DFT results

crystal; space group; theory; direct optical absorption onset E_onset at 1 μm⁻¹ [eV]; computed excess of the optical onset over the energy gap [eV]; direct optical absorption onset E_onset at 10 μm⁻¹ [eV]; direct contribution to the absorption coefficient at 589 nm [per μm]; maximum theoretical PV efficiency for a 0.5-micrometer-thick absorber (direct absorption only) [%]
MnCrSb2O8; Cmmm; r2SCAN+U shifted to the HSE06 gap; 3.52; 0.67; 4.76; 0.00; 0.9
Mg2SnI6; C2/m; r2SCAN+rVV10 shifted to the HSE06 gap; 3.20; 0.13; 3.36; 0.00; 2.7
NaLiAlF5; C2/c; r2SCAN shifted to the HSE06 gap; 9.85; 0.43; 10.30; 0.00; 0.0
Co3(N2H4)2(N3)6; P21/c; r2SCAN shifted to the HSE06 gap; 3.64; 0.28; 4.84; 0.00; 0.7
BiGeSbO6; P312; r2SCAN shifted to the HSE06 gap; 4.22; 0.48; 4.74; 0.00; 0.0
TlP2IO8; C2/m; r2SCAN shifted to the HSE06 gap; 3.64; 0.10; 3.82; 0.00; 0.7
C12H12ClCuN5O6; P-1; r2SCAN+rVV10 shifted to the HSE06 gap; 3.78; 0.02; 3.78; 0.00; 0.2
BaBe2Ge2O7; Pmn2_1; r2SCAN shifted to the HSE06 gap; 6.32; 0.24; 6.84; 0.00; 0.0
RbSn2MoF8; P-1; r2SCAN+U shifted to the HSE06 gap; 4.20; 0.49; 4.87; 0.00; 0.0
C16H48Si8; P-1; r2SCAN+rVV10 shifted to the HSE06 gap; 4.97; 0.54; 5.21; 0.00; 0.0
K4P4O12·2H2O; P-1; r2SCAN shifted to the HSE06 gap; 7.78; 0.70; 8.98; 0.00; 0.0
Na2Li2ZrO4; C2/m; r2SCAN shifted to the HSE06 gap; 5.17; 0.12; 5.65; 0.00; 0.0